Calculated properties

Calculations on Na2TeCl6 in R-3, rhombohedral with r2SCAN+rVV10 yield a me* of 4.40 m_e.

With r2SCAN+U, we obtain for huntite-type YFe3(BO3)4 in R32, rhombohedral a me* of 29.00 m_e.

Calculations on C16H10N2OS in P-1, triclinic with r2SCAN+rVV10 yield a me* of 23.00 m_e.

With r2SCAN meta-GGA, we obtain for RbScCr2O8 in Pnma, orthorhombic a me* of 4.40 m_e.

Calculations on La6CoCl10 in P-1, triclinic with r2SCAN+rVV10 yield a me* of 16.00 m_e.

With r2SCAN meta-GGA, we obtain for Li2Pb3US6 in C2/m, monoclinic a me* of 9.90 m_e.

With r2SCAN+rVV10, we obtain for Cs4PbSn3Cl12 in Im-3m, cubic a me* of 0.33 m_e.

Calculations on AgTaO(SeO3)2 in Cmcm, orthorhombic with r2SCAN+rVV10 yield a me* of 1.40 m_e.

Calculations on LiZnRhF6 in P42nm, tetragonal with r2SCAN meta-GGA yield a me* of 2.60 m_e.

With r2SCAN+U, we obtain for Ni3Sb4O6F6 in I-43m, cubic a me* of 0.55 m_e.

Calculations on MgNiO3 in R-3 with r2SCAN+U yield a me* of 5.80 m_e.

Calculations on Ra3CoNb2O9 in P-3m1, trigonal with r2SCAN+U yield a me* of 1.20 m_e.

With r2SCAN meta-GGA, we obtain for ZnAlF5 in C2/c, monoclinic a me* of 0.57 m_e.

Calculations on LiMnHP2O7 in P-1, triclinic with r2SCAN+U yield a me* of 0.57 m_e.

Calculations on BaPb3O4 in P-62c, hexagonal with r2SCAN meta-GGA yield a me* of 0.37 m_e.

With r2SCAN+rVV10, we obtain for Rb3PdO2 in Pnnm a me* of 19.00 m_e.